Computed values

Crystal	Space group	Case	Functional	Remark	Result
(010) Sc₄HfN₅ surface	Immm, no. 71	8.9 Å film	r2SCAN+SOC	-	electronic DOS in a window of about ±0.2 eV centered on the Fermi energy 0.143 states/eV per atom
(110) Pd₈Cu surface	I4/mmm, no. 139	5.8 Å film	DFT-LDA	-	vacuum work function 5.40 eV
Cd₂GeAs₄	Pnma, no. 62	Ta substitutional on Cd, 1 in 8	SCAN+rVV10	doubtful: it includes the strain energy of another functional's geometry	substitution energy 1.61 eV
majindeite (Mg₂Mo₃O₈)	-	vanadium substitutional on Mo, 1 in 6	SOGGA11	doubtful: it includes the strain energy of another functional's geometry	substitution energy -0.88 eV
YNiAlGa	Cmc21	-	r²SCAN	-	isotropic aggregate VS 3.199 km/s; θD from elastic constants 407.8 K
CaIr₄Si₂	P4₂/mnm, no. 136	-	HSE	-	calculated band-gap energy 0.00 eV
(112̄0) Pb₂CdSnTe₄ surface	R3m, no. 160	11.2 Å film	r²SCAN	-	electron affinity χ 3.99 eV
Ga5P4Sb	Cm	Sn substituting for Ga (site 3 of 5), 1 in 15	DFT-LDA	doubtful: it includes the strain energy of another functional's geometry	substitution energy 1.59 eV